{"formula": "LaY2ScS6", "sg": "R3", "xc": "r2SCAN+rVV10", "effective mass of holes in the a–b plane [mₑ]": 2.5, "m_h* (∥ c) [mₑ]": 1.3}
{"formula": "C18H18N8NiO2", "sg": "P-1, #2", "xc": "r2SCAN+rVV10", "magnitude of e²qQ/h at the O site [MHz]": 10.0, "highest-frequency O NQR line [MHz]": 2.73}